Simulation summary

GaAs, Cl dopant on an As site (Cl_As), charge +2, atom: Ga with 3 As at 2.41 Å and 1 Cl at 2.77 Å, 2.8 Å from the defect by r²SCAN -> ground-state partial charge on gallium from Bader analysis 0.71 e, Δq_Bader(Ga) relative to the pristine bulk 0.04 e
a-Ga-Zn-O (cation ratio Ga:Zn = 2:1), Ga atom (neighbours O at 1.78, 1.81 and 1.83 Å; nearest metal Zn at 3.01 Å; 1.86 Å from the defect) at an O vacancy (charge +1; the missing O was bonded to 3 Ga; nearest metals Ga at 1.6 Å, Ga at 1.9 Å, Ga at 2.2 Å, Zn at 3.4 Å and Ga at 3.5 Å) by LAK on r²SCAN geometries (remark: a learned potential made the glass; this form is never the stable one in HSE06) -> s-projected atomic spin population (PAW sphere) 0.010 electrons, p spin population ρp inside the atom's PAW sphere 0.031 electrons, d component of the site-projected spin magnetisation (PAW sphere) 0.013 electrons
gaseous Mo(CO)(PH3), name: carbonyl(phosphine)molybdenum by ωB97M-V//ωB97X-D3(BJ) -> Mo(4d) character of the attached electron's orbital in the anion's rearranged structure 72 %, O(2p) character of the attached electron's orbital in the anion's rearranged structure 15 %, C(2p) character of the attached electron's orbital in the anion's rearranged structure 11 %, RMS radius of the excess-electron orbital in the rearranged anion 1.6 Å
monoclinic HfO2 in P21/c, vanadium (V, which isn't a vacancy) on Hf's site, charge +1, atom: O with 1 V at 1.76 Å and 2 Hf at 2.23 to 2.27 Å, 1.8 Å from the defect by r²SCAN -> ground-state partial charge on oxygen from Bader analysis -1.08 e, Δq_Bader(O) relative to the pristine bulk 0.21 e
Cr adatom on free-standing 1T-phase PtSe2 monolayer with a single Pt monovacancy by HSE06+rVV10 on r²SCAN+rVV10 geometries (remark: the same calculation in r2SCAN+rVV10 missed its lab check; may not be converged; the atom pulls one of the sheet's from its place; a much deeper state that heals the lattice may be missing) -> E_ads at the most favorable site, referenced to the isolated atom, positive for binding 7.14 eV, energy relative to an adatom on the pristine sheet at its deepest site -5.62 eV
[Ru(C2O4)(OH)(H2O)3](aq), octahedral, doublet, ligand bound by 2 carboxyl O; ligand, in any protonation state: oxalate by ωB97M-V/SMD//B3LYP-D4 with 12 explicit outer waters -> Σq_IAO(outer H2O) 0.27 e
gaseous AlH(OSiH3), name: hydrido(siloxo)aluminium by PBE0-D3(BJ)//ωB97X-D3(BJ) (remark: not checked against measurements) -> IE_v 8.00 eV, adiabatic ionization potential 7.10 eV, VEA 0.85 eV, adiabatic electron affinity (EA_a) 1.25 eV, negative-ion vertical detachment energy 1.74 eV
gaseous SiMe(OMe)2, name: dimethoxo(methyl)silicon by ωB97X-D3(BJ) -> center-to-ligand Si-C separation 1.863 Å, center-to-ligand Si-O separation 1.652 Å, C–Si–O angle 106 deg, O–Si–O angle 113 deg
pseudomorphic zinc on niobium (110), coverage of 1 monolayer by r²SCAN+rVV10 -> Φ 4.49 eV, d_min(first layer–Nb_sub) 2.71 Å, first-layer Bader charge per atom -0.23 e, unsigned Hirshfeld spin moment per atom in the outermost layer 0.00 μB
ZrPd in Cmcm, r2SCAN structure, axes a < c < b by r²SCAN + Boltzmann transport with a constant mean free path (remark: this method missed its lab check; the lattice has imaginary phonons at 295 K in one or more functionals) -> apparent carrier concentration from the magnitude of the mean Hall coefficient at 295 K 2.93 ×10²² cm⁻³, 295 K Hall mobility per nm of MFP 1.20 cm2/V·s
free pair of neutral iodine and barium atoms, lowest electronic state found, classical scattering, repulsive part of the potential, Ba projectile on a stationary I target, lab-frame energy by scalar-relativistic r²SCAN (remark: not checked against measurements) -> nuclear stopping cross section at 208 eV 705 eV Å², nuclear stopping cross section at 625 eV 1270 eV Å², nuclear stopping cross section at 2082 eV 2280 eV Å², nuclear stopping cross section at 6246 eV 3590 eV Å²
reaction Co(iPr-dad)2(g) + SiH3CH3(g) → CoSi(s) + 2 CH3CH(CH3)NCCHNC(CH3)CH3(g) + 1/2 C2H4(g) + 4 H2(g), iPr-dad: 1,4-diisopropyl-1,4-diazabutadiene by rev-vdW-DF2 (remark: this method missed its lab check, putting depositions too far uphill) -> reaction energy from total electronic energies 3.21 eV, ΔG_rxn (200 °C, each gas at 1 bar) -0.65 eV, ΔG_rxn (300 °C, each gas at 1 bar) -1.31 eV, ΔG_rxn (400 °C, each gas at 1 bar) -1.98 eV
TiN(111) with a full monolayer of O at the next-layer N lattice sites and 1/3 ML H bonded to O, isopropoxodimethylaluminium adsorbed, 0.93 nm² supercell by transition-state theory on rev-vdW-DF2//r²SCAN+rVV10 (remark: not checked against measurements) -> kB T² d ln k_des/dT for molecular desorption at 250 °C 0.51 eV, log10 of the rate coefficient for molecular desorption in s⁻¹ at 150 °C 11.8, log10 of the rate coefficient for molecular desorption in s⁻¹ at 250 °C 13.0
wurtzite GaN with 8.33% Ca and 8.33% Ti on the cation sublattice, fully relaxed, single Ga40Ca4Ti4N48 SQS by HSE (remark: this method missed its lab check) -> calculated Eg (counting any defect levels) 3.06 eV
the reaction Rh(MeCp)(chd)* → Rh(MeCp)* + chd* on Rh(111), chd: 1,3-cyclohexadiene by harmonic transition-state theory on optB88-vdW//rev-vdW-DF2 (remark: the same calculation in rev-vdW-DF2 missed its lab check on barriers; the saddle is mainly another motion than the bond's breaking) -> log₁₀ of the forward rate constant kf (s⁻¹) at 200 °C 3.7, log₁₀ of the forward rate constant kf (s⁻¹) at 300 °C 5.3, log₁₀ of the forward rate constant kf (s⁻¹) at 400 °C 6.4, 300 °C reverse rate constant per site at unit coverages, log10(k/s⁻¹) -13.1, log10 of the reactive sticking coefficient at 300 °C -0.3
Ta2C in P-3m1, W dissolved, chemical-potential range limited by precipitation of the pure elements or by vacancies forming spontaneously, without other compounds as competing phases by RPBE on r²SCAN geometries (remark: not checked against measurements) -> Q_int (equilibrium, Ta-rich, from the most stable site) 9.76 eV, Q_int (equilibrium, C-rich, from the most stable site) 10.75 eV
amorphous InGaZnO4 (cooled at 3 K/ps), O atom (bonded to 1 In, 1 Ga and 1 Zn at 1.83 to 2.21 Å), defect-free, quenched sample 7 by HSE06 on r²SCAN geometries (remark: such values missed their lab check; a learned potential made the glass) -> ¹⁷O quadrupole coupling C_Q (eQV_zz/h) 3.41 MHz
aqueous [VO(C3H2O4)(OH)(H2O)2], distorted octahedral, singlet, ligand bound by 2 carboxyl O; ligand, in any protonation state: malonate by ωB97M-V/SMD//B3LYP-D4 with no outer waters -> E(HOMO) -10.375 eV, orbital energy of the possibly diffuse LUMO -1.324 eV, continuum solvation free energy ΔG_solv -157.5 kJ/mol, dipole moment μ 13.89 D
activated complex for oxygen diffusion into the aluminum-terminated (110) face of Al3Ta, between the most favorable site in the first 2.15 Å below the surface and the most favorable one 2.15–4.3 Å down, 1.4 O atoms/nm² by rev-vdW-DF2 -> O local-mode frequency, lower of two normal to the migration path, host frozen 378 cm⁻¹, vibrational wavenumber of O in the frozen host (upper of two modes normal to the path) 463 cm⁻¹
clean Mo(110) vs. SiOCH modelled as methylated a-SiO2 with 2.8 Si-CH3/nm² and 1.4 OH/nm², initial uptake of bis(ethylcyclopentadienyl)ruthenium after the inhibitor acetylacetone (enol) (100 Pa; a layer with a one-molecule gap in each cell wherever it stays), precursor supplied at 10 Pa by transition-state theory on r²SCAN+rVV10 (no better than guessing on published processes) (remark: this method missed its lab check on sticking probabilities; first steps on ideal surfaces, not a film's selectivity; one patch of a glass that a learned potential made; the limits are for a further step that takes 1 s or no time; the slab may have a lower form; this approach missed its lab check on selectivity; uptake on Mo(110) may be too high; uptake on SiOCH may be too high) -> lower bound on log10 of the ratio of uptake rates, Mo(110) to SiOCH, at 150 °C 7.1, upper limit of log10 of the uptake rate on Mo(110) over that on SiOCH at 150 °C 11.0
(100) germanium with a 2×1 dimer reconstruction and every dimer atom singly Cl-terminated, etch step (*Ge)2(*GeCl)GeCl + HF(g) → (*Ge)2GeClF + *GeHCl (HF breaking the Ge-Ge dimer bond), 1.28 nm² surface cell by rev-vdW-DF2//r²SCAN+rVV10 (remark: not checked against measurements) -> adsorption energy of the pre-reaction complex (negative if exothermic) -0.22 eV, E(product) − E(separated reactants) 0.45 eV, ΔE_rxn (separated reactants → product, best site found) 0.23 eV
Mo/Ir(100) (single adatom) by RPBE (remark: the same calculation in r2SCAN+rVV10 missed its lab check on metal adatoms) -> adatom adsorption energy, E_ads = E(slab+atom) − E(slab) − E(atom) -5.622 eV
clean NiSi(010) (Pnma setting, b the shortest axis), intact adsorbed C2H2, at a coverage of 0.89/nm² by r²SCAN on r²SCAN+rVV10 geometries (remark: the thin slab distorts; the surface is metastable, as it has a lower form) -> post-adsorption work function φ 4.55 eV
RuAl in Pm-3m, Al-site vacancy (V_Al) by PBEsol + dilute-defect thermodynamics with r²SCAN vibrations (remark: the same calculation in r2SCAN missed its lab check on diffusion in compounds; uses lower magnetic states in which it wasn't relaxed) -> log10 of the equilibrium defect concentration per lattice site at 400 °C in the stoichiometric crystal -24.1, log10 of the equilibrium defect site fraction (per lattice site) at 400 °C, 0.2 at.% Al excess -26.8, log10 of the equilibrium defect site fraction (per lattice site) at 400 °C, 0.2 at.% Ru excess -21.4